First-principles data

| crystal | space group | theory | Re ε_r at 633 nm wavelength | imaginary permittivity ε″ at 633 nm |
|---|---|---|---|---|
| Pb3 U1 | #221 | r2SCAN | -17 | 24 |
| Au8 Cu1 Mg2 | #71 | r2SCAN | -16 | 9.4 |